Within r2SCAN, Y3O2F5 (Pnma, #62) is found to have a frequency ω of the strongest infrared-active mode of 350 1/cm, an IR intensity of the most intense mode of 628 km/mol, a total infrared intensity of 4641 km/mol and an ωLO,max of 626 1/cm. Within r2SCAN, dialuminum trisulfide (I41/amd, #141) is found to have a frequency ω of the strongest infrared-active mode of 345 1/cm, an IR intensity of the most intense mode of 753 km/mol, a total infrared intensity of 3186 km/mol and an ωLO,max of 508 1/cm. Within r2SCAN, La2Mo2O9 (P1) is found to have a frequency ω of the strongest infrared-active mode of 830 1/cm, an IR intensity of the most intense mode of 860 km/mol, a total infrared intensity of 12836 km/mol and an ωLO,max of 956 1/cm. Within r2SCAN, NASICON-type Zr2Na4Ge3O12 is found to have a frequency ω of the strongest infrared-active mode of 729 1/cm, an IR intensity of the most intense mode of 4894 km/mol, a total infrared intensity of 16808 km/mol and an ωLO,max of 950 1/cm. Within r2SCAN+rVV10 and r2SCAN, Sn2AgYSe4 (P2/m, #10) is found to have a frequency ω of the strongest infrared-active mode of 119 1/cm, an IR intensity of the most intense mode of 644 km/mol, a total infrared intensity of 3731 km/mol and an ωLO,max of 201 1/cm. Within r2SCAN, Sr3LiAs2H (Pnma, #62) is found to have a frequency ω of the strongest infrared-active mode of 847 1/cm, an IR intensity of the most intense mode of 1341 km/mol, a total infrared intensity of 6214 km/mol and an ωLO,max of 918 1/cm. Within r2SCAN+rVV10 and r2SCAN, BaMgSbF (P4/nmm) is found to have a frequency ω of the strongest infrared-active mode of 201 1/cm, an IR intensity of the most intense mode of 569 km/mol, a total infrared intensity of 1217 km/mol and an ωLO,max of 309 1/cm. Within r2SCAN+rVV10 and r2SCAN, SrBa8Sb6 (R-3, #148) is found to have a frequency ω of the strongest infrared-active mode of 113 1/cm, an IR intensity of the most intense mode of 833 km/mol, a total infrared intensity of 2800 km/mol and an ωLO,max of 141 1/cm. SnAgF5 (C2/c, #15) was studied in r2SCAN, where its frequency ω of the strongest infrared-active mode equals 605 1/cm, its IR intensity of the most intense mode equals 298 km/mol, its total infrared intensity equals 1409 km/mol and its ωLO,max equals 652 1/cm. AlZnON (Pca21, #29) was studied in r2SCAN, where its frequency ω of the strongest infrared-active mode equals 699 1/cm, its IR intensity of the most intense mode equals 526 km/mol, its total infrared intensity equals 2982 km/mol and its ωLO,max equals 847 1/cm. MoBi2O6 (Pca21, #29) was studied in r2SCAN, where its frequency ω of the strongest infrared-active mode equals 719 1/cm, its IR intensity of the most intense mode equals 1589 km/mol, its total infrared intensity equals 12323 km/mol and its ωLO,max equals 947 1/cm. Within r2SCAN+U and HSE06, MnSnP2O8 (P21/m, #11) is found to have a frequency ω of the strongest infrared-active mode of 882 1/cm, an IR intensity of the most intense mode of 1737 km/mol, a total infrared intensity of 8413 km/mol and an ωLO,max of 1285 1/cm.